Calculated properties

Task: estimate the PBEsol result for a neutral Ag antisite on the Pt site (Ag<sub>Pt</sub>) in PtAgCu<sub>3</sub> (space group I4mm) (25 atoms/cell) (remark: doubtful).
Answer: density of states within about 0.4 eV of the Fermi energy 0.368 states/eV per atom

Q: What does r²SCAN give for a substitutional Ag impurity at the Hg site (Ag<sub>Hg</sub>) in CdHgZnS<sub>3</sub> (space group P2<sub>1</sub>) (site fraction 1/6)?
A: The substitution energy is 1.0 eV.

Measurements on ZnSiO3 (phase not stated) find a formation enthalpy of -2.612 eV/atom (298 K).
Q: What does r²SCAN give for ZnSiO3 (space group R3c)?
A: The E<sub>form</sub> is -2.3 eV/atom.

Q: What does BEEF-vdW give for Sc<sub>2</sub>Pd<sub>2</sub>Ga (space group Immm)?
A: The density of states within about 0.2 eV of the Fermi energy is 0.709 states/eV per atom.

Task: estimate the HLE17 result for ZrGeSSe<sub>3</sub> (space group P1).
Answer: density of states within about 0.4 eV of the Fermi energy 0.164 states/eV per atom

Task: estimate the HSE06 result for a substitutional Zn impurity at the Ga site (Zn<sub>Ga</sub>) (next to 3 P and 1 Sb) in Ga<sub>2</sub>Al<sub>2</sub>P<sub>3</sub>Sb (space group Pm) (site fraction 1/8).
Answer: calculated largest energy gap near the Fermi level 0.747 eV and calculated electronic gap between occupied and empty levels 0.000 eV

Q: What does r²SCAN give for Ta<sub>2</sub>WB<sub>6</sub> (space group R-3m)?
A: The shear sound speed (polycrystalline) is 3.859 km/s and the Debye temperature (elastic) is 612.1 K.

Task: estimate the r²SCAN result for TaSiC2 (space group Cm).
Answer: E<sub>form</sub> -0.1 eV/atom

Q: What does PBEsol give for the Cd<sub>4</sub>ZnSTe<sub>4</sub>(100) surface (space group Imm2) (4.4 Å slab)?
A: The surface energy γ is 0.3 J/m².

Task: estimate the PBEsol result for V<sub>6</sub>CrOsRu<sub>4</sub> (space group Immm).
Answer: polycrystalline P-wave velocity 6.511 km/s, shear sound speed (polycrystalline) 3.354 km/s and Debye temperature (elastic) 476.3 K

Q: What does OFR2 give for the NaMg<sub>2</sub>AlS<sub>4</sub>(100) surface (space group I-42m) (12.0 Å slab)?
A: The calculated band-gap energy is 2.3 eV.

Task: estimate the PBEsol result for Ca<sub>2</sub>LuSbO<sub>6</sub> (space group R-3) (remark: without LO-TO splitting).
Answer: highest optical phonon frequency at Γ 722 cm^-1

Q: What does SevenNet-0 (machine-learned potential) give for α-GaBr2 (space group Pnna)?
A: The volume per atom is 37 Å3/atom.

Q: What does HSE06 give for a (110) thin film of MgYPt<sub>2</sub> (t ≈ 7 Å, outermost Mg atoms replaced with In)?
A: The calculated band-gap energy is 0.0 eV.

Task: estimate the OFR2 result for a neutral missing Mg atom (V<sub>Mg</sub>) in MgRh<sub>2</sub>Si (space group Fm-3m) (pure-element reservoirs, 32-atom supercell).
Answer: E<sub>f</sub> 0.6 eV

Task: estimate the PBEsol result for a neutral missing Ta atom (V<sub>Ta</sub>) (site 2 of 2) in TaNbAsP (space group Cc) (32 atoms/cell).
Answer: calculated electronic gap between occupied and empty levels 0.000 eV

Q: What does HSE06 give for a neutral Ti antisite on the Ru site (Ti<sub>Ru</sub>) (next to 8 Ti) in Ti<sub>2</sub>Ru<sub>3</sub>IrAl<sub>2</sub> (space group P4/mmm) (32 atoms/cell)?
A: The density of states within about 0.4 eV of the Fermi energy is 0.333 states/eV per atom.

Task: estimate the r²SCAN result for Lu<sub>2</sub>Au<sub>2</sub>Sn (space group P4<sub>2</sub>/mnm).
Answer: E<sub>form</sub> -0.9 eV/atom

Task: estimate the PBEsol result for ZnIn<sub>6</sub>P<sub>5</sub>As<sub>2</sub> (space group C2) (dopants on mutually distant sites).
Answer: pair interaction energy (negative = attractive) 0.062 eV

Q: What does PBEsol give for a (100) thin film of Ca<sub>2</sub>Ir<sub>2</sub>In (film thickness ~10 Å, plane indexed on the ordered lattice, Sr replacing the outermost Ca atoms)?
A: The average distance from each atom to its closest neighbor is 2.680 Å, the vertical distance between the top and bottom atoms is 9.835 Å and the substituent–host NN distance in the slab is 3.047 Å.

Task: estimate the PBEsol result for a neutral missing S atom (V<sub>S</sub>) (next to 3 Cr and 1 Cu) in Cu<sub>2</sub>Cr<sub>3</sub>AsS<sub>8</sub> (space group R-3m) (28 atoms/cell).
Answer: mean radial shift ⟨Δr⟩ of the defect's first neighbours (negative if inward) 0.250 Å and maximum host-atom displacement Δr<sub>max</sub> 0.448 Å

Task: estimate the r²SCAN+D3(BJ) result for Cd<sub>2</sub>STe (space group Pmc2<sub>1</sub>).
Answer: calculated band-gap energy 1.1 eV

Q: What does r²SCAN+rVV10 give for the IrCo(010) surface (space group Pnma) (8.4 Å slab)?
A: The work function Φ is 5.2 eV.

Q: What does HSE06 give for the BaMgBi<sub>2</sub>(100) surface (space group P4/nmm) (4.7 Å slab)?
A: The EA is 2.7 eV.